First-principles data

| Formula | Symmetry | Method | 5s-projected local density of states at the Fermi level per eV per tin atom | 5p-projected local density of states at the Fermi level per eV per tin atom | 4s-projected local density of states at the Fermi level per eV per arsenic atom | 4p-projected local density of states at the Fermi level per eV per arsenic atom | 3p-projected local density of states at the Fermi level per eV per phosphorus atom |
|---|---|---|---|---|---|---|---|
| ordered SnAs0.8P0.2 | I4/mmm | DFT (r2SCAN) | 0.13 | 0.20 | 0.025 | 0.25 | 0.27 |